low-density amorphous structure of InGaZnO4 at 5.53 grams per cubic centimetre, O atom (bonded to 1 In, 2 Ga and 1 Zn; 3.70 Å from the defect) at interstitial H (charge +1; as a hydroxyl; nearest metals In at 2.6 Å, In at 2.6 Å, In at 2.7 Å, Ga at 2.8 Å and Ga at 2.8 Å) by DFT-r2SCAN (remark: not checked against measurements; a learned potential made the glass; includes a lasting rearrangement of the glass; without the cell's charged background, about 0.2 eV higher per unit of positive charge; with the core hole its sign may differ) => initial-state O 1s core-level binding energy shift relative to the O average in the defect-free film 1.17 eV, initial-state ΔBE(O 1s) vs. the same atom without the defect 0.02 eV